Calculated properties

r2SCAN+rVV10 run on amorphous SiO2 with 4.1 OH per nm², loss peak (mostly the O-H stretch of hydrogen-bonded OH bonded to Hf and Si) in the infrared difference spectrum (after less before, reacting groups only, field normal to the surface, 20 cm-1 line width) of the step O-H* + O-HfBr3* → (O)2HfBr2* + HBr (earlier: HfBr4 binds at O-H and loses Br as HBr), 1.5 nm² cell (remark: such values missed their lab check in r2SCAN+rVV10; one small patch, and a learned potential made the glass; the product may have lower forms) finished: harmonic wavenumber = 3463 cm-1
r2SCAN+rVV10 run on adsorbate-free Ru(0001), band of the skeletal bend at N bonded to two C and two Ru (mixed with the skeletal bend at Ru bonded to N and 9 Ru; the 3rd highest in wavenumber of 3 such; one mode per cell) at the reacting site before the step NMe2* → MeN=CH2* + H* (earlier: NMe2 is adsorbed alone), 1.0 nm² cell (remark: such values missed their lab check in r2SCAN+rVV10) finished: harmonic wavenumber = 302 cm-1, harmonic frequency with H replaced by D = 277 cm-1
rev-vdW-DF2 run on Si0.5Ge0.5(100)-(2×1):H (one H bonded to each dimer atom), band of the Ge-H stretch of GeH bonded to Ge and two Si (one mode per cell) at the reacting site before the step Si-H* + Hf(NEtMe)4 → Si-Hf(NEtMe)3* + HNEtMe, 1.2 nm² cell (remark: one random arrangement of the alloy) finished: harmonic wavenumber = 1976 cm-1
DFT (PBEsol) run on amorphous InGaZnO4 with 6.9 OH/nm², band of the symmetric Mo-O stretch of O bonded to Mo (one mode per cell) at the reacting site before the step O-H* + O-MoO2Cl* → (O)2MoO2* + HCl (earlier: MoO2Cl2 binds at O-H and loses Cl as HCl), 1.2 nm² cell (remark: such values missed their lab check in r2SCAN+rVV10; one small patch, and a learned potential made the glass) finished: harmonic wavenumber = 968 cm-1
r2SCAN+rVV10 run on otherwise hydrogen-terminated Si(110) surface, band of the Si-H stretch of SiH bonded to three Si (one mode per cell) at the reacting site after the step Cl* + H* → HCl(g) (at two top atoms that face each other across a trough (Ge-Cl and Ge-H)), 1.3 nm² cell (remark: the product may have lower forms) finished: harmonic wavenumber = 2146 cm-1, Morse-corrected vibrational frequency = 2066 cm-1, harmonic frequency with H replaced by D = 1543 cm-1
rev-vdW-DF2 run on adsorbate-free Mo(110), band of the skeletal bend at CH bonded to two C and two Mo (mixed with the skeletal bend at CH bonded to two C and Mo; the lower in wavenumber of 2 such; one mode per cell) at the reacting site after the step C5H5* → C5H4* + H* (earlier: Cp is adsorbed alone), 1.1 nm² cell (remark: such values missed their lab check in r2SCAN+rVV10; the product may have lower forms) finished: harmonic wavenumber = 564 cm-1
r2SCAN meta-GGA run on zinc-blende gallium monoarsenide [F-43m, cubic], P at the Ga position (P_Ga), charge +2, Td symmetry, local vibrational mode: the only one, 3-fold degenerate finished: harmonic wavenumber = 337 cm-1, vibrational wavenumber in the harmonic approximation using a cell with 64 sites and a single k point = 340 cm-1
r2SCAN+rVV10 run on clean (0001) face of α-phase Al2O3, band of the C-H stretch of CH3 bonded to N (the higher in wavenumber of 2 such; 2 modes per cell) at the reacting site after the step SiMe2(NMe2)2 → SiMe2(NMe2)* + NMe2*, 1.4 nm² cell (remark: such values missed their lab check in r2SCAN+rVV10; other bonds also changed, which the equation doesn't show; the product may have lower forms) finished: intensity-weighted band centre (harmonic) = 3049 cm-1, Morse-corrected vibrational frequency = 2920 cm-1, harmonic frequency with H replaced by D = 2252 cm-1
r2SCAN+rVV10 run on m-HfO2(001), aminated, with bridging NH2 and bridging OH densities of 3.8 and 3.8 per nm² respectively, gain peak (mostly the N-H stretch of weakly hydrogen-bonded NH bonded to two Hf and Si) in the infrared difference spectrum (after less before, reacting groups only, field normal to the surface, 20 cm-1 line width) of the step N-H* + SiMe3(NMe2) → N-SiMe3* + HNMe2, 1.1 nm² cell (remark: such values missed their lab check in r2SCAN+rVV10; the product may have lower forms) finished: harmonic wavenumber = 3393 cm-1
DFT (PBEsol) run on adsorbate-free β-Si3N4(0001) surface, band of the antisymmetric C-H stretch of CH3 bonded to N (the 2nd highest in wavenumber of 3 such; one mode per cell) at the reacting site after the step SiMe3(NMe2) → SiMe3* + NMe2*, 1.5 nm² cell (remark: such values missed their lab check in r2SCAN+rVV10; the product may have lower forms) finished: harmonic wavenumber = 2988 cm-1
r2SCAN+rVV10 run on GaN(10-10) with NH2 and H coadsorbed one per site on all first-layer Ga and N atoms respectively, band of the antisymmetric N-H stretch of weakly hydrogen-bonded NH2 bonded to Ga (4 modes per cell) at the reacting site before the step N-H* + HfCl4 → N-HfCl3* + HCl, 1.0 nm² cell finished: intensity-weighted band centre (harmonic) = 3512 cm-1, harmonic frequency with H replaced by D = 2581 cm-1